DFT results

## Cd$_{3}$HgSSe$_{3}$ (Amm2)
MACE-MPA-0 (machine-learned potential) results
G$_{H}$: 13.21 GPa
Young's modulus (Voigt–Reuss–Hill average): 35.72 GPa
highest phonon frequency at q = 0 for the cell used in the calculation: 233.7 cm^-1
ΔH$_{mix}$ relative to Cd$_{4}$SSe$_{3}$ (Amm2) and Hg$_{4}$SSe$_{3}$ (Amm2): 5.313 meV atom⁻¹
ν$_{H}$: 0.353
longitudinal sound velocity v$_{l}$ (polycrystalline): 3.194 km s⁻¹

## hafnium trisulphide (P2$_{1}$/m), Co$_{Hf}$, 1 in 8
rVV10 results
total magnetization of the cell: 0.976 μB
maximum site-projected spin moment: 0.485 μB